First-principles data

## gaseous Cu(hfac)2⁻, singlet, anion of: bis(hexafluoroacetylacetonato)copper
ωB97X-D3(BJ) results
shortest Cu-O distance (center to ligand): 2.079 Å
longest Cu-O distance (center to ligand): 2.103 Å
smallest O-Cu-O angle: 90 degrees
largest O-Cu-O angle: 122 degrees